- lanthanum indate (LaInO₃) (P6₃/mmc, No. 194), (0001) biaxial strain, ε = +2.4%: mBJ calculated smallest direct gap 4.169 eV
- Cs2SrRuO6 (Fm-3m): HSEsol calculated smallest direct gap 1.484 eV
- weberite-type La₃O₇Ta (Cmcm, No. 63), -1% [010] uniaxial strain: DFT-r2SCAN calculated smallest direct gap 4.077 eV; vs measured: unstrained La3O7Ta (orthorhombic weberite, Cmcm): band gap 4.6 eV
- CdMgS₂ (R3m, No. 160), +1.5% (0001) biaxial strain, out-of-plane dimension fixed: DFT-HSE06 calculated smallest direct gap 2.892 eV
- AlAs₆Ga₄Y (P3m1, No. 156): DFT-HSE06 calculated smallest direct gap 1.259 eV
- AgGaTe₄Zn₂ (I4̄2m, No. 121): r2SCAN0 calculated smallest direct gap 2.636 eV
- GeSnO4 (Cmmm): DFT-r2SCAN calculated smallest direct gap 1.768 eV
- orthorhombic indium vanadate, applied [010]–[001] shear of +2.25%: SOGGA11-X calculated smallest direct gap 7.028 eV
- BiLiS₂ (R3̄m, No. 166), (0001) biaxial strain, ε = +1.5%: r2SCAN+D4 calculated smallest direct gap 1.645 eV
- AgF2H (P63/mmc): GW (G₀W₀@PBE) calculated smallest direct gap 4.855 eV
- InGa4P5 (R3m), -1% uniaxial strain along [0001]: SG4 calculated smallest direct gap 1.077 eV
- CaCdF₆Hg (Imm2, No. 44), with the lattice vectors of SrCaHgF₆: DFT-HSE06 calculated smallest direct gap 4.437 eV
- KAg2RhF6 (R-3): DFT-HSE06 calculated smallest direct gap 4.019 eV
- Cd2SeTe (Pmc21): SCAN0 calculated smallest direct gap 2.362 eV
- Li2NaTa3O9 (P-3m1): DFT (LDA) calculated smallest direct gap 2.349 eV
- S₂SeY₂ (Immm, No. 71), applied [010]–[100] shear of +6.75%: DFT-HSE06 calculated smallest direct gap 3.088 eV
- Cl₆PoRb₂ (I4/m, No. 87): DFT (LDA) calculated smallest direct gap 3.118 eV
- AlAs₃Ga₃Sb (P3m1, No. 156): r2SCANh calculated smallest direct gap 0.448 eV
- Be2Hg2STe3 (Pmm2): GW (G₀W₀@PBE) calculated smallest direct gap 0.653 eV
- InAlBAs3 (Pmn21): HSE03 calculated smallest direct gap 0.894 eV
- Al₅As₂NP₂ (R3m, No. 160): HSEsol calculated smallest direct gap 0.689 eV, hole mass (harmonic mean over directions) 0.320 m_e
- rubidium aluminum molybdate (RbAlMo₂O₈) (P3̄m1, No. 164): DFT-HSE06 calculated smallest direct gap 5.427 eV
- Cd₃Mg₂Se₅ (I4̄m2, No. 119), +1% (001) biaxial strain, out-of-plane dimension fixed: DFT-PBEsol calculated smallest direct gap 1.154 eV
- CuInS₄Si (I4̄, No. 82), (001) biaxial strain, ε = +1%: DFT-r2SCAN calculated smallest direct gap 1.864 eV